Calculated properties

With r2SCAN+rVV10, we obtain for La3Se2S (I4/mmm) a lightness (L*) of 58, an a* of 16, a CIELAB b* (+ yellow, − blue) of 10 and a C* of 19. With r2SCAN meta-GGA, we obtain for AuRh8B5 (C2/m) a lightness (L*) of 76, an a* of 3, a CIELAB b* (+ yellow, − blue) of 5 and a C* of 6. Calculations on Al2Pd3 (I4/mmm) with r2SCAN meta-GGA yield a lightness (L*) of 83, an a* of 2, a CIELAB b* (+ yellow, − blue) of 22 and a C* of 22. With r2SCAN meta-GGA, we obtain for Ga2Ag4Ca3 (C2/m) a lightness (L*) of 86, an a* of -2, a CIELAB b* (+ yellow, − blue) of -2 and a C* of 3. With r2SCAN meta-GGA, we obtain for SnMn (P6/mmm) a lightness (L*) of 79, an a* of -1, a CIELAB b* (+ yellow, − blue) of 6 and a C* of 6. With r2SCAN meta-GGA, we obtain for NiZrAs (P63/mmc) a lightness (L*) of 72, an a* of 2, a CIELAB b* (+ yellow, − blue) of 0.00 and a C* of 2. With r2SCAN meta-GGA, we obtain for CaRhGa (Pnma) a lightness (L*) of 79, an a* of 2, a CIELAB b* (+ yellow, − blue) of 6 and a C* of 6. With r2SCAN meta-GGA, we obtain for Ni4GeB (C2/c) a lightness (L*) of 79, an a* of 0.00, a CIELAB b* (+ yellow, − blue) of 11 and a C* of 11.